DFT results

At the RPBE on rescaled r2SCAN geometries level, the B-H interstitial pair in Cu (copper) (Fm-3m) (108-atom host supercell) (remark: not checked against measurements; the lone B has another site of nearly the same energy) shows a binding energy of the lowest-energy configuration found (positive = attractive) of 0.014 eV.